First-principles data

Co2O3 (Pbcn) by r2SCAN meta-GGA -> calculated electronic band gap 1.22 eV [measured: Co2O3 (phase not stated): band gap 1.8 eV (approximate value)]
Mo7Si15BAsO48 (P1) by r²SCAN+U -> volume 12.0 Å3/atom
Li11AgZr4Nb4Te8O48 (P1) by r²SCANh -> enthalpy of formation -2.10 eV atom⁻¹
Sr4MgSiTe2Se (P63/mmc) by r²SCANh -> volume 32.6 Å3/atom